## orthorhombic ZnO (space group No. 62), (001) surface plane, 10.4 Å film
r²SCAN results
electron affinity: 3.94 eV
observed: ZnO (P63mc): electron affinity 4.35 eV (approximate)

## chalcopyrite AgAlTe2
GGA-PBEsol results
calculated widest gap near the Fermi level: 1.100 eV
calculated gap between filled and empty levels: 1.100 eV
observed: band gap 2.27 eV (chalcopyrite, direct)

## cubic KAt (space group No. 225), (110) surface plane, 12.7 Å film
r²SCAN+D3(BJ)-ATM results
ionization potential: 5.27 eV

## tetragonal Co3Ag2Cu2 (space group No. 107)
GGA-PBEsol results
net magnetic moment: 0.68 μB per atom

## monoclinic MoIr4Cu3Al4 (space group No. 5)
SOGGA results
density of states within about 0.4 eV of the Fermi level: 0.492 states/eV per atom

## triclinic ZrTaO4 (space group No. 2), titanium-on-zirconium substitution (Ti(Zr)), 1 in 6
PBEsol+DMFT results
largest lasting moment of a d shell in the paramagnet: 0.636 μB
largest instantaneous moment of a d shell: 1.315 μB

## rhombohedral Co3PdNi (space group No. 160), iron-on-cobalt substitution (Fe(Co)) (next to 9 Co and 3 Ni), 8.33% Fe
GGA-PBEsol results
density of states within about 0.4 eV of the Fermi level: 1.090 states/eV per atom
spin polarisation near the Fermi level: -62.19 %
largest spin moment on one atom: 2.723 μB

## rhombohedral Ti2CuAl4 (space group No. 160), (11-20) surface plane, 5.6 Å film
r²SCAN results
density of states within about 0.2 eV of the Fermi level: 0.785 states/eV per atom